DFT results

bcc Mo Σ13 (510)[001] symmetric tilt grain boundary containing Bi, substituting for Mo 2.2 Å from the boundary plane, one solute atom per 0.76 nm² by DFT (r2SCAN) (remark: this method missed its lab check) => impurity segregation energy with respect to the substitutional position in bulk Mo (negative = attractive) -1.30 eV